1. wurtzite GaP [P63mc], +1% biaxial strain in the (10-10) plane: DFT (LDA) strain energy Es 2.280 meV per atom, direction-averaged in-plane stress σip (positive for tension) 1.876 GPa
2. monoclinic AgCu₄NiSn₂ [Pm, No. 6], (010) biaxial strain, ε = +1.6%: MACE-MPA-0 (machine-learned potential) strain energy Es 2.978 meV per atom, direction-averaged in-plane stress σip (positive for tension) 1.894 GPa
3. hexagonal HfSiC₂ [P6₃mc, No. 186], (10-10) in-plane biaxial strain of +1.5%, no out-of-plane cell relaxation: DFT-PBEsol strain energy Es 7.098 meV per atom, direction-averaged in-plane stress σip (positive for tension) 5.750 GPa
4. orthorhombic CdHgSSe [Pmm2, No. 25], (001) biaxial strain, ε = +2.4%: PET-OMat-S (machine-learned potential) strain energy Es 3.900 meV per atom, direction-averaged in-plane stress σip (positive for tension) 0.925 GPa
5. rhombohedral Y₂Sc₃Al₂N₇ [R3m, No. 160], (0001) biaxial strain, ε = +0.5%: DFT-PBEsol strain energy Es 0.729 meV per atom, direction-averaged in-plane stress σip (positive for tension) 2.266 GPa
6. osbornite (TiN), -1% [001] uniaxial strain: MEAM (force field) strain energy Es 1.860 meV per atom, axial stress under uniaxial loading (tensile positive) -6.328 GPa
7. cubic Sr₄Bi₃ [I-43d, No. 220], strained +3.6% in shear between [110] and [001]: PET-OMAD-S (machine-learned potential) strain energy Es 1.624 meV per atom, τ_shear 0.409 GPa
8. rhombohedral TiZr₂Al [R-3m, No. 166], -1.6% [11-20] uniaxial strain: SevenNet-0 (machine-learned potential) strain energy Es -0.055 meV per atom, axial stress under uniaxial loading (tensile positive) 0.035 GPa